Calculated properties

| compound | space group | theory | remark | mixing energy relative to HfTiO and HfZrO in the P2/m structure [meV per atom] |
|---|---|---|---|---|
| ordered HfZr$_{0.25}$Ti$_{0.75}$O | Cm | vdW-DF3-opt2 | doubtful: it includes the strain energy of another functional's geometry | 12.04 |